DFT results

formula & symmetry & case & method & remark & apparent activation energy of b-axis diffusion at 300 °C, Lu vacancy mechanism, formation plus migration [eV] & effective activation energy for diffusion via Lu interstitials along the b axis at 300 °C (formation + migration) [eV] & effective activation energy for diffusion via Si interstitials along the b axis at 300 °C (formation + migration) [eV] \\
\hline
orthorhombic LuSi & Cmcm & Si-rich by 0.2 at.% & PBEsol + dilute-defect thermodynamics & the same calculation in r2SCAN missed its lab check on diffusion in compounds & 3.91 & 9.38 & 3.45 \\